Compound & Space group & Case & Method & Remark & Result \\
\hline
diamond cubic elemental silicon & Fd-3m, cubic & Ir(i), total magnetic moment 1 μB for q = 0 and 0 μB for q = -1 & DFT-HSE06 & - & ΔQ in the one-dimensional configuration coordinate diagram (0/-1) 3.84 amu^½ Å; ΔR_max between charge states 0 and -1 0.25 Å \\
β-trisilicon tetranitride & - & Mn(Si), total magnetic moment 2 μB for q = +1 and 3 μB for q = 0 & DD-r²SCAN & - & ΔQ in the one-dimensional configuration coordinate diagram (+1/0) 1.12 amu^½ Å; ΔR_max between charge states +1 and 0 0.11 Å \\
wurtzite GaN & P63mc & Li on Ga's site next to a vacancy of N, net spin 1 μB at charge 0 and 0 μB at charge -1, in a metastable form at charge -1 & DFT-HSE06 & one charge is never the lowest (negative U) & ΔQ in the one-dimensional configuration coordinate diagram (0/-1) 3.71 amu^½ Å; ΔR_max between charge states 0 and -1 0.27 Å \\
α-quartz SiO2 & P3221 & Cr on Si's site, net spin 3 μB at charge -1 and 4 μB at charge -2, in a metastable form at charge -2 & DFT-r2SCAN & one charge would lose its carrier to a band & ΔQ in the one-dimensional configuration coordinate diagram (-1/-2) 3.48 amu^½ Å; ΔR_max between charge states -1 and -2 0.37 Å \\
monoclinic hafnium dioxide & - & B(i), spin state with total moment 1 μB for defect charge +2 and 0 μB for defect charge +1, metastable form of the defect at charge +1 & HISS & one charge is never the lowest (negative U) & ΔQ in the one-dimensional configuration coordinate diagram (+2/+1) 3.21 amu^½ Å; ΔR_max between charge states +2 and +1 0.20 Å \\
beta-gallia & C2/m, monoclinic & V(O), O site surrounded by 4 Ga atoms averaging 2.01 Å away, m_tot(q = +2) = 0 μB, m_tot(q = +1) = 1 μB, q = +1 not in its ground-state configuration & HISS & one charge is never the lowest (negative U) & ΔQ in the one-dimensional configuration coordinate diagram (+2/+1) 3.06 amu^½ Å; ΔR_max between charge states +2 and +1 0.19 Å \\
4H-carborundum & P63mc, hexagonal & Ga(Si)-V(C) associate, hk configuration, Si(h) and C(k) sites, total magnetic moment 0 μ_B for q = +1 and 1 μ_B for q = 0 & DFT-HSE06 & - & ΔQ in the one-dimensional configuration coordinate diagram (+1/0) 1.42 amu^½ Å; ΔR_max between charge states +1 and 0 0.13 Å \\
wurtzite aluminium nitride & - & Ni(Al), total magnetic moment 2 μB for q = +1 and 3 μB for q = 0 & HISS & - & ΔQ in the one-dimensional configuration coordinate diagram (+1/0) 1.08 amu^½ Å; ΔR_max between charge states +1 and 0 0.09 Å \\
near-interface H interstitial in the m-HfO2(001)/a-SiO2 stack & - & on the a-SiO2 side, 0.9 Å from interface 1, bonds: 1 O at charge +1, 1 Si at charge -1 & DFT-HSE06 & one site in one model; this method missed its lab check; includes rebonding & ΔQ = (Σ mi ΔR_i²)^½ between charge states +1 and -1 13.5 amu^½ Å \\
H interstitial close to the Si(001)/Si3N4 interface & - & on the a-Si3N4 side, 1.5 Å from interface 1, bonds: 1 N at charge +1, 1 Si at charge -1 & DFT-HSE06 & one site in one model; this method missed its lab check; includes rebonding & ΔQ = (Σ mi ΔR_i²)^½ between charge states +1 and -1 4.7 amu^½ Å \\
indium gallium zinc oxide & P2/m, monoclinic & F(i), cation-ordered cell, M = 2 μB at charge +1, M = 1 μB at charge 0, metastable structure in charge state 0 & DD-r²SCAN & the same atoms are lower as another defect & ΔQ in the one-dimensional configuration coordinate diagram (+1/0) 4.73 amu^½ Å; ΔR_max between charge states +1 and 0 0.47 Å \\
diamond-cubic germanium & Fd-3m, cubic & C(Ge)-V(Ge) associate, total magnetic moment 2 μB for q = -2 and 1 μB for q = -3 & DFT-r2SCAN & the spin is unsure; depends on the cell's size; one charge would lose its carrier to a band & ΔQ in the one-dimensional configuration coordinate diagram (-2/-3) 1.40 amu^½ Å; ΔR_max between charge states -2 and -3 0.06 Å \\